{"formula": "H/Si(100)-(2×1) with H-Si-Si-H dimers", "case": "etch step (*O)(*Si)(*SiH)SiF + HF(g) + H2O(g) → (*O)(*SiH)SiF2 + *SiH + H2O(g) (HF breaking the Si-Si back bond, with H2O as the proton's relay; O inserted in one of its back bonds), simulation box with 1.18 nm² in-plane area", "xc": "r2SCAN+rVV10", "remark": "its k-points omit Γ, so the gap may be too wide", "energy of the highest occupied state of the initial slab, referenced to vacuum [eV]": -5.55, "LUMO level of the slab before the etch step (E_vac = 0) [eV]": -3.70, "highest occupied energy level of the slab relative to vacuum after the reaction step and removal of any gaseous product [eV]": -5.65, "bottom of the slab's unoccupied states relative to vacuum at the end of the step, with any evolved gas removed [eV]": -3.76}
{"formula": "amorphous-phase Ga2O3", "case": "Ga atom (neighbours O at 1.83, 1.91, 1.97, 1.98 and 1.98 Å; nearest metal Ga at 2.72 Å; 4.62 Å from the defect) at an O vacancy (charge +1; the missing O was bonded to 3 Ga; nearest metals Ga at 1.7 Å, Ga at 2.1 Å, Ga at 2.4 Å, Ga at 2.6 Å and Ga at 3.3 Å)", "xc": "HSE06 on r2SCAN geometries", "remark": "not checked against measurements; a learned potential made the glass; this method's Ga and In couplings were 30 to 70% too small in two measured radicals; the isotropic part lacks core polarization; this form is never the stable one in HSE06", "Fermi contact term of the ⁶⁹Ga nucleus [MHz]": 37.5, "smallest-magnitude ⁶⁹Ga A-tensor principal value [MHz]": 35.4, "⁶⁹Ga hyperfine tensor eigenvalue of second-largest magnitude [MHz]": 35.8, "largest-magnitude principal value of the ⁶⁹Ga hyperfine tensor [MHz]": 41.3}
{"formula": "(100)-oriented Si0.5Ge0.5 with a bare surface (tilted dimers, p(2×2) superstructure)", "case": "Cl atom (bonded to Si of the surface) of reacted SiMe3Cl (split into C3H9Si (on Ge) and Cl (on Si)), coverage = 0.82/nm2", "xc": "PBEsol ΔSCF on r2SCAN+rVV10 geometries", "remark": "not checked against measurements; one random arrangement of the alloy; other products may be lower", "ΔBE(Cl 2p3/2) relative to gas-phase (CH3)3SiCl (Cl bonded to Si) [eV]": -1.48}
{"formula": "gas-phase reaction SnCl3(SH) → SnCl3 + SH", "xc": "a collision-limit estimate on r2SCAN-D4//PBE0-D3(BJ)", "remark": "not checked against measurements", "log10 of an upper bound on the high-pressure rate constant in s⁻¹ at 200 °C": -12.0, "log10 of an upper bound on the high-pressure rate constant in s⁻¹ at 300 °C": -6.9, "log10 of an upper bound on the high-pressure rate constant in s⁻¹ at 400 °C": -3.3}
{"formula": "(0001)-oriented β-Si3N4 with 6.0 NH2 and 6.0 NH surface species per nm²", "case": "band of the antisymmetric N-H stretch of weakly hydrogen-bonded NH2 bonded to Si (one mode per cell) at the reacting site after the step N-H* + SiMe3Cl → N-SiMe2Cl* + CH4, computational cell 1.5 nm² in area", "xc": "r2SCAN+rVV10", "remark": "such values missed their lab check in r2SCAN+rVV10; the product may have lower forms; rough for a hydrogen-bonded group", "0→1 transition wavenumber (Morse oscillator estimate) [1/cm]": 3424}
{"formula": "gas-phase dissociation ZrCpBr2⁻ → ZrCpBr + Br⁻", "xc": "ωB97M-V//ωB97X-D3(BJ)", "remark": "not checked against measurements; a ground state's spin is unsure", "dissociation energy at 0 K [eV]": 2.31}
{"formula": "free-standing (110)-cut membrane of rutile-structured TiO2 (P42/mnm) comprising 4 cationic layers", "case": "2×1 cell of area 38 Å², 2 O added to each side in a peroxo configuration", "xc": "r2SCAN+rVV10", "remark": "not checked against measurements", "surface energy σ (mean of both faces, relative to the crystal and free O2 at 0 K) [J/m2]": 1.6, "energy change on O2 uptake by the bare film to form peroxide, per oxygen atom added (negative if favored) [eV]": 0.879, "absolute difference in E_vac between the top and bottom surfaces [eV]": 0.00, "ionization potential change ΔI compared with the bare slab (bulk valence band top to vacuum level, both faces averaged) [eV]": 0.27}
{"formula": "alpha-quartz SiO2", "sg": "P3_221, no. 154", "case": "point defect C_Si, charge -1, spin 1/2, about C1 symmetry, nucleus: C with 3 O at 1.33 to 1.36 Å, part of the defect and with the most spin", "xc": "r2SCAN on HSE06 geometries", "remark": "this charge is never the stable one; in a test radical the isotropic part was over 25% off the all-electron value", "isotropic ¹³C hyperfine coupling constant [MHz]": 477, "anisotropic ¹³C HFC A_aniso (A∥ = A_iso + 2A_aniso) [MHz]": 74.8}
{"formula": "bare Mo(110) slab", "case": "surface Mo atom (bonded to 10 Mo, and to C and Pt of the adsorbate; level with the adsorbate-free surface's top heavy atom) beside intact adsorbed Pt(MeCp)Me3, coverage = 0.89/nm2", "xc": "r2SCAN on r2SCAN+rVV10 geometries", "remark": "partly dissociated, with a bond stretched by over 18%", "ground-state QTAIM charge of Mo [e]": 0.22, "final-state Bader charge of Mo, including the core-hole charge [e]": -0.23}
{"formula": "a-InGaZnO (In:Ga:Zn = 2:1:1)", "case": "In atom (bonded to 6 O; 3.86 Å from the defect) at an O vacancy (charge 0; the missing O was bonded to 1 In, 1 Ga and 2 Zn; nearest metals In at 1.5 Å, Ga at 1.8 Å, Zn at 1.8 Å, Zn at 2.8 Å and Ga at 3.7 Å)", "xc": "LAK on r2SCAN geometries", "remark": "such values missed their lab check, which had only other elements; a learned potential made the glass", "quadrupole coupling constant C_Q of ¹¹⁵In [MHz]": 147}
{"formula": "F_i defect in amorphous In-Ga-Zn oxide, cation ratio In:Ga:Zn = 4:1:1", "case": "fluoride site in the -1 state, F bound to 2 In (2.11, 2.18 Å), EF at the CB edge, ref. ½F2", "xc": "HSE06 (relaxed in HSE06)", "remark": "a learned potential made the glass; not checked against measurements; one site in one model", "E_form, charge state -1 [eV]": -3.24}
{"formula": "CsCl-type NiAl(110) with one Ni adatom per surface cell", "case": "A = 93 Å² per surface cell", "xc": "r2SCAN", "remark": "not checked against measurements", "k∥-conserving fraction of electron reflection": 0.86, "fraction of electron reflection that is interband": 0.07}
{"formula": "(001)-oriented CuCl2 surface", "case": "reaction Cu(CH3)* + Cl* + CH4(g) → Cu(CH3)2* + HCl(g) at a top Cu atom (originally bonded to 4 Cl), periodic surface cell, 1.67 nm² in area", "xc": "HSE06-D3(BJ)//r2SCAN+rVV10", "remark": "not checked against measurements; a lower magnetic state may exist; a state may be metastable; an electron also moves, which the equation doesn't show; its electronic state is in doubt", "reaction energy of ligand uptake [eV]": 1.60}
{"formula": "monoclinic HfO2", "sg": "P2_1/c, no. 14", "case": "point defect P_Hf, 1×10²⁰ cm⁻³ defects in the +1 charge state, P displaced from the lattice site on relaxation, without phonon–carrier scattering", "xc": "HSE06 (partly with r2SCAN force constants) + T-matrix and Boltzmann transport", "remark": "the same calculation in r2SCAN missed its lab check on dopants that give free carriers; the host's anharmonic force constants fit less well than usual", "mean rate of pure mass-difference scattering of phonons by defects at 1.5 THz [ns⁻¹]": 0.68, "mean rate of pure mass-difference scattering of phonons by defects at 2 THz [ns⁻¹]": 2.1, "mean rate of pure mass-difference scattering of phonons by defects at 3 THz [ns⁻¹]": 12, "mean rate of pure mass-difference scattering of phonons by defects at 4 THz [ns⁻¹]": 37, "mean rate of pure mass-difference scattering of phonons by defects at 6 THz [ns⁻¹]": 51, "mean rate of pure mass-difference scattering of phonons by defects at 8 THz [ns⁻¹]": 20}
{"formula": "interstitial O in amorphous In-Zn oxide (In:Zn = 5:1)", "case": "at a site where it rests at charge 0 as a peroxide ion, with O bonded to Zn at 1.98 Å, Zn at 2.05 Å, In at 2.22 Å, and O bonded to Zn at 2.01 Å, In at 2.42 Å, In at 2.44 Å, Fermi level at the conduction band minimum, against ½O2", "xc": "HSE06", "remark": "a learned potential made the glass; not checked against measurements, and a related check on crystals missed; a single hole may be bound too weakly; one site in one model", "E_form, charge state -1 [eV]": 0.77}
{"formula": "CuAl2", "sg": "I4/mcm, no. 140", "case": "freestanding 3-nm-thick (101)-oriented thin film, atomic layers: 48, termination: Al on Cu (both surfaces), as-cut outer layer spacing: 0.34 Å", "xc": "RPBE on rescaled r2SCAN geometries", "remark": "this method missed its lab check on elements' work functions", "work function [eV]": 4.42}
{"formula": "SiO2/Si(001) interface", "case": "Si atom (bonded to 4 O at 1.57 to 1.77 Å; 2.5 Å from the defect's centre; 5.3 Å into the amorphous SiO2 from the interface) at a Si dangling bond (backed by three O) (charge +1; 3.4 Å into the amorphous SiO2 from the interface) in a stack", "xc": "PBEsol ΔSCF on HSE06 geometries", "remark": "atoms' shifts narrowly missed their lab check; one small model of the interface; a final state kept from drawing electrons into an empty level; the frozen core made Si's shifts 12% too large in test molecules", "Si 2p core-level shift relative to the same atom in the defect-free structure [eV]": 1.76, "Si 2p core-level shift in the initial-state approximation, with respect to the same atom in the absence of the defect [eV]": 1.80, "final-state contribution to the Si 2p core-level shift relative to the same atom without the defect [eV]": -0.04}
{"formula": "a-SiO2 with OH:Si = 1:6 (Si36O75H6 cell)", "case": "reaction Si-O + HCl → Si-Cl + H-O of one molecule with one Si-O bond, single typical site: bond length 1.64 Å, Si under attack with 4 O neighbors, departing O with 2 Si neighbors and a bond angle of 132°", "xc": "rev-vdW-DF2 on r2SCAN+rVV10 geometries", "remark": "barely checked against measurements; the glass is a bond-switching model; probably about 0.2 eV too low, to judge by coupled cluster on molecules; the highest of 2 saddles; includes a lasting rearrangement of the glass", "TS energy (relative to the isolated molecule and bare glass) [eV]": 1.72}
{"formula": "ZrAl", "sg": "Cmcm", "case": "randomly placed Zr vacancies, 6.2 per 100 lattice sites, or 12% of the Zr sites", "xc": "r2SCAN on PBEsol geometries", "remark": "many defects may have changed form on relaxing", "approximate relative contribution of zirconium to the PDOS at EF [%]": 92, "approximate relative contribution of aluminum to the PDOS at EF [%]": 8}
{"formula": "Lu6Ni2Ga", "sg": "Immm, no. 71", "case": "r2SCAN-relaxed structure, a < b < c", "xc": "r2SCAN + Boltzmann transport with a constant mean free path", "remark": "this method missed its lab check; a component's sign depends on the scattering that is assumed; the bands' parts of the mean Hall coefficient nearly cancel, so unequal scattering could change even its sign", "ordinary Hall coefficient R0 at 295 K in a weak field parallel to a (negative for electron-like carriers) [×10⁻¹⁰ m³/C]": -5.04, "ordinary RH (B ∥ b, B → 0, 295 K) [×10⁻¹⁰ m³/C]": 15.4, "low-field ordinary Hall coefficient RH at 295 K for B ∥ c [×10⁻¹⁰ m³/C]": -0.525, "ordinary Hall effect (OHE) coefficient averaged over orientations at 295 K (weak field, negative for electrons) [×10⁻¹⁰ m³/C]": 3.27}
{"formula": "amorphous In-Zn oxide (In:Zn = 1:3)", "case": "O atom (neighbours Zn at 1.94 Å (which has 4 O), Zn at 2.02 Å (5 O), Zn at 2.03 Å (4 O), Zn at 2.07 Å (4 O)), defect-free, quenched sample 2, 1 eV broadening, energy scale calibrated to ZnO's measured peak", "xc": "r2SCAN with half a core hole", "remark": "not checked against measurements; a learned potential made the glass", "O K-edge absorption cross section at the 1st of 3 peaks [Mb]": 1.45, "absolute height of the 2nd of 3 peaks in the oxygen K-edge absorption spectrum [Mb]": 0.93, "oxygen K-edge X-ray absorption cross section at peak 3 of 3 [Mb]": 0.56}
{"formula": "Pt", "sg": "Fm-3m", "case": "interstitial N, under 1 bar each of NH3 and H2, if no compound forms", "xc": "RPBE on rescaled r2SCAN geometries", "remark": "the same calculation in r2SCAN missed its lab check on heats of solution; run without spin, though r2SCAN would give the crystal moments", "log₁₀ solubility of N (N/host atomic ratio) at 100 °C": -36.6, "log₁₀ solubility of N (N/host atomic ratio) at 400 °C": -19.7, "log₁₀ solubility of N (N/host atomic ratio) at 800 °C": -11.7}
{"formula": "bare Ir(111) slab", "case": "Cl atom (bonded to 3 Ir of the surface) of the adsorbed product of the step MoO2Cl2 → MoO2Cl* + Cl*, coverage = 0.98/nm2", "xc": "r2SCAN ΔSCF on r2SCAN+rVV10 geometries", "remark": "its lab check passed, but had no case like this; the product may have lower forms", "Cl 2p3/2 core-level binding energy (CLBE, Fermi-level reference, aligned to one measured peak) [eV]": 198.71}
{"formula": "the second transition state in the aqueous oxidation of the Si-Si bond of SiH(GeH3)2-SiH3 (a cluster model of SiGe) by HO2⁻", "case": "3 further explicit waters, etchant at 1 mol/L, multistep oxidation; at this point: Si-O forms, Si-Si breaks and O-O breaks", "xc": "B3LYP-D4/C-PCM", "interatomic distance r(Si-Si) for the bond to the departing group [angstrom]": 2.471, "imaginary-mode frequency νi (magnitude) [1/cm]": 516, "Si···O distance for the bond being formed [angstrom]": 2.525, "bond angle between the attacking and departing groups [degrees]": 42}
{"formula": "wurtzite GaN", "sg": "P6_3mc, no. 186", "case": "point defect F_i, net charge 0, electron spin 1/2, roughly Cs local symmetry", "xc": "DD-PBE0 on HSE06 geometries", "remark": "this charge is never the stable one", "total net spin on fluorine atoms [electrons]": 0.08, "total net spin on gallium atoms [electrons]": -0.01, "total net spin on nitrogen atoms [electrons]": 0.93}
{"formula": "amorphous-phase InGaZnO4", "case": "O atom (bonded to 1 In, 1 Ga and 2 Zn at 1.93 to 2.24 Å), pristine structure from quench run 6", "xc": "r2SCAN", "remark": "such values missed their lab check; a learned potential made the glass", "nuclear quadrupole coupling constant C_Q of ¹⁷O [MHz]": -0.96, "electric field gradient asymmetry parameter": 0.75}
{"formula": "wurtzite AlN doped with 27.1% Sc on the cation sites", "case": "(0001) film, -1% biaxial strain, one Al35Sc13N48 SQS", "xc": "r2SCAN+rVV10", "average QTAIM atomic charge of Al [e]": 2.50, "average QTAIM atomic charge of Sc [e]": 1.88, "average QTAIM atomic charge of N [e]": -2.33}
{"formula": "Ti(HN(CH3)2)(N(CH3)2)2(NH2)Cp adsorbed on N/Ti-terminated TiN(100)", "xc": "rev-vdW-DF2", "remark": "this method missed its lab check", "energy of formation from Ti(s), CH4(g), NH3(g) and H2(g) [eV]": 7.88}
{"formula": "reaction MoCl4* + Si* → MoCl3* + SiCl* on Si-terminated hexagonal MoSi2(10-11)", "xc": "RPBE//rev-vdW-DF2", "remark": "the surface itself rearranges", "transition-state energy relative to the separately adsorbed reactants [eV]": 0.57}
{"formula": "gas-phase adduct of Ni(PF3)3 with H2O preceding oxidative addition to form NiH(OH)(PF3)3", "case": "spin multiplicity 1", "xc": "r2SCAN-D4//ωB97X-D3(BJ)", "remark": "not checked against measurements", "enthalpy change from the free reactants at 298 K [kJ mol⁻¹]": -62.8}
{"formula": "zinc-blende InAs", "case": "point defect Ga_In, defect conc. 1E20/cm³, charge 0", "xc": "PBEsol (partly with r2SCAN force constants) + T-matrix and Boltzmann transport", "remark": "the same calculation in r2SCAN missed its lab check; the host's gap nearly or wholly closes in this functional", "mean phonon scattering rate at 0.5 THz due solely to defect-induced IFC changes [ns⁻¹]": 0.016, "mean phonon scattering rate at 1 THz due solely to defect-induced IFC changes [ns⁻¹]": 0.69, "mean phonon scattering rate at 1.5 THz due solely to defect-induced IFC changes [ns⁻¹]": 16, "mean phonon scattering rate at 2 THz due solely to defect-induced IFC changes [ns⁻¹]": 16}
{"formula": "tetragonal perovskite BaTiO3", "case": "point defect Rh_Ti", "xc": "DD-RSH-CAM", "remark": "the perfect host is probably unstable at 0 K; less sure for a partly filled d or f shell; the carriers may be the host's own; a charge may not be stable", "trap level Et − Ev (1+/3+) [eV]": 0.86, "trap depth Ec − Et (1+/3+) [eV]": 3.49}